Calculated properties

Compound	Symmetry	Theory	Average bond length from At to its 2 closest atoms [Å]	Average bond length from Br to its 2 closest atoms [Å]
AtBrHf₂N₂	No. 15	r2SCAN+D3(BJ)	3.028	2.737